Computed values

Hf2ZrS4Se2 (#5), 2D sheet, 2L; MGGAC; ionisation energy 6.83 eV